Simulation summary

We ran r²SCAN on Ta14 Ti1 W1 (space group Cmmm) and found that its nearest neighbours (Ta–W) is 2.78 Å, its nearest neighbours (Ti–Ta) is 2.83 Å and its nearest neighbours (Ta–Ta) is 2.84 Å.
We ran r²SCAN on Cr2 Pd1 Pt5 (space group Pbam) and found that its nearest neighbours (Cr–Pt) is 2.75 Å, its nearest neighbours (Pd–Pt) is 2.75 Å and its nearest neighbours (Pt–Pt) is 2.75 Å.
We ran r²SCAN on Ce1 Li3 Se6 Th2 (space group C2/m) and found that its nearest neighbours (Li–Se) is 2.81 Å, its nearest neighbours (Th–Se) is 2.95 Å and its nearest neighbours (Ce–Se) is 3.00 Å.
We ran r²SCAN on Ce2 N3 U1 (space group Immm) and found that its nearest neighbours (U–N) is 2.35 Å and its nearest neighbours (Ce–N) is 2.51 Å.
We ran r2SCAN+rVV10 on Ba1 Bi1 Cu1 Se3 (space group P21/m) and found that its nearest neighbours (Cu–Se) is 2.45 Å, its nearest neighbours (Bi–Se) is 2.88 Å and its nearest neighbours (Ba–Se) is 3.25 Å.
When Y6BiP2Te3 (space group C2/m) is calculated with r2SCAN+rVV10, the nearest neighbours (Y–P) is 2.76 Å, the nearest neighbours (Y–Bi) is 3.02 Å and the nearest neighbours (Y–Te) is 3.02 Å.
When Eu2 Nb1 O7 Sc1 (space group Imma) is calculated with r²SCAN, the nearest neighbours (Nb–O) is 1.97 Å, the nearest neighbours (Sc–O) is 2.10 Å and the nearest neighbours (Eu–O) is 2.22 Å.
We ran r²SCAN on Mg1 Rb1 Sn1 (space group C2/m) and found that its nearest neighbours (Mg–Sn) is 2.89 Å and its nearest neighbours (Rb–Sn) is 3.60 Å.
We ran r2SCAN+U on U2I6Br (space group P1) and found that its nearest neighbours (U–Br) is 2.68 Å and its nearest neighbours (U–I) is 2.92 Å.
When Fe3Pd6Cu2 (space group C2/m) is calculated with r²SCAN, the nearest neighbours (Pd–Cu) is 2.56 Å and the nearest neighbours (Fe–Pd) is 2.59 Å.
We ran r²SCAN on La3 Mg1 Rh1 (space group C2/m) and found that its nearest neighbours (La–Rh) is 2.85 Å and its nearest neighbours (Mg–Mg) is 2.94 Å.
When VCoRuIr (space group Pmmm) is calculated with r²SCAN, the nearest neighbours (Co–Ir) is 2.60 Å and the nearest neighbours (V–Ru) is 2.60 Å.
We ran r²SCAN on Al3 Pd2 Sc1 (space group P6/mmm) and found that its nearest neighbours (Pd–Al) is 2.58 Å and its nearest neighbours (Sc–Pd) is 3.03 Å.
We ran r2SCAN+rVV10 on K3 La1 S6 Sm2 (space group C2/m) and found that its nearest neighbours (Sm–S) is 2.82 Å, its nearest neighbours (La–S) is 2.89 Å and its nearest neighbours (K–S) is 3.16 Å.
When Cs1 O4 Pa1 Rb2 (space group C2/m) is calculated with r²SCAN, the nearest neighbours (Pa–O) is 2.05 Å, the nearest neighbours (Rb–O) is 2.75 Å and the nearest neighbours (Cs–O) is 3.01 Å.
When Cl6 Li1 Na1 Os1 (space group P-31c) is calculated with r²SCAN, the nearest neighbours (Os–Cl) is 2.34 Å, the nearest neighbours (Li–Cl) is 2.54 Å and the nearest neighbours (Na–Cl) is 2.81 Å.